Simulation summary

crystal; symmetry; method; magnetic moment [μB per atom]
hexagonal Y3Pt3As2; P-62m; r2SCAN meta-GGA; 0.0
rhombohedral LiBaCl3; R-3c; PBE0; 0.0
tetragonal AgBiCr2O8; I-4; r2SCAN meta-GGA; 0.0
cubic Zr3SbH; Pm-3m; r2SCAN meta-GGA; 0.0